Computed values

Within HSE, the (010) facet of Ba<sub>3</sub>Al<sub>10</sub>GeO<sub>20</sub> (space group C2/m, #12) (terminated by 2 O over 2 Al, from the bulk band edges) is found to have an ionization potential (IP) of 8.14 eV. Within r²SCAN, the (001) surface of K2VO2F3 (space group Pnma) (ending in K over F, from the bulk band edges) is found to have an ionization potential (IP) of 5.50 eV. Within HSE, the (110) facet of Ca<sub>2</sub>TiO<sub>4</sub> (space group Pnma, #62) (terminated by 2 O over TiO, from the bulk band edges) is found to have an ionization potential (IP) of 7.86 eV. The (221) facet of Sc<sub>2</sub>CrF<sub>8</sub> (space group C2/m, #12) (terminated by F (out of ScF) over CrF (out of CrF<sub>2</sub>) and 2 F, from the bulk band edges) was studied in r²SCAN+U, where its ionization potential (IP) equals 4.84 eV. The (100) surface of GeSi7 (space group P-43m) (ending in 2 Si over 2 Si and 2 Si, from the bulk band edges) was studied in HSE, where its ionization potential (IP) equals 5.10 eV. Within HSE, the (241) facet of Mg<sub>3</sub>ZnO<sub>4</sub> (space group Cmmm, #65) (terminated by Mg<sub>3</sub>ZnO<sub>4</sub> over Mg<sub>3</sub>ZnO<sub>4</sub>, from the bulk band edges) is found to have an ionization potential (IP) of 6.34 eV. Within r²SCAN, the (100) facet of MgZnO<sub>2</sub> (space group Pmc2<sub>1</sub>, #26) (terminated by ZnO over MgO, from the bulk band edges) is found to have an ionization potential (IP) of 6.85 eV. The (100) facet of beta-Sr<sub>2</sub>CrO<sub>4</sub> (space group Pna2<sub>1</sub>, #33) (terminated by O over Sr (out of SrO) and SrO, from the bulk band edges) was studied in HSE, where its ionization potential (IP) equals 4.27 eV. Within HSE, the (11-20) facet of Ba<sub>4</sub>ZrO<sub>6</sub> (space group R-3c, #167) (terminated by 2 Ba over 2 O, from the bulk band edges) is found to have an ionization potential (IP) of 4.23 eV. The (100) facet of SrCa(CO<sub>3</sub>)<sub>2</sub> (space group Pmc2<sub>1</sub>, #26) (terminated by O over CaCO, from the bulk band edges) was studied in HSE, where its ionization potential (IP) equals 7.82 eV. Within r²SCAN, the (21-34) facet of KTlO<sub>2</sub> (space group R-3m, #166) (terminated by KTlO<sub>2</sub> over KTlO<sub>2</sub>, from the bulk band edges) is found to have an ionization potential (IP) of 4.69 eV. Within r²SCAN+U, the (11-1) surface of SrVO3 (space group P21/m) (ending in O over 2 O, from the bulk band edges) is found to have an ionization potential (IP) of 4.21 eV.